bare (0001)-oriented β-Si$_{3}$N$_{4}$ surface, surface Si atom (bonded to 3 N, and to Si of the adsorbate; 0.2 Å below the adsorbate-free surface's top heavy atom) beside reacted Si2H6 (split into SiH2 (on N and Si), H (on Si) and SiH3 (on N and Si)), 0.67 nm⁻² coverage
functional: PBEsol ΔSCF on r2SCAN+rVV10 geometries
remark: its lab check passed, but had no case like this; the surface is metastable, as it has a lower form; other products may be lower
E$_{B}$(Si 2p3/2) (adsorbate-free surface E$_{vac}$ = 0, calibrated to one experimental line): 107.02 eV
Si 2p3/2 relative binding energy (substrate line set to zero): 0.29 eV